cotunnite hafnium oxide, tellurium substitutional on hafnium (Te_Hf), 1 in every 8 substituted by LDA (remark: doubtful: it includes the strain energy of another functional's geometry) -> ΔE_sub 8.58 eV
SrAuAs (P-6m2), neutral gold on the arsenic site (Au_As), supercell of 24 atoms by r2SCAN -> mean radial shift ⟨Δr⟩ of the defect's first neighbours (negative if inward) 0.141 Å, maximum host-atom displacement Δr_max 0.141 Å
Ca5Sn2Sb (Fmmm), Pb substituting for Sn, 1 in 8 by HSE06 -> ΔE_sub 0.26 eV
Ba2Sr3Ga5Sn (P-6m2), neutral hydrogen interstitial (H_i), 33-atom supercell, referenced to the pure elements by r2SCAN -> formation enthalpy 0.02 eV
Ta3AsP2(11-20) surface (P-6m2), 6.6 Å thick film by HSE06 -> calculated band gap 0.22 eV
Co3Ni2O8 (C2/m) by r2SCAN -> a-axis length 9.060 Å, length of lattice vector b 5.561 Å, c lattice constant 4.785 Å
Sr2Ca3IrPd (P-1) by PBEsol -> formation energy per atom -0.32 eV per atom
Pb7SnS6Se2 (P-1), neutral vacancy on the lead sublattice (V_Pb) (next to 3 S and 3 Se), 32-atom supercell, referenced to the pure elements by PBEsol -> formation enthalpy 1.58 eV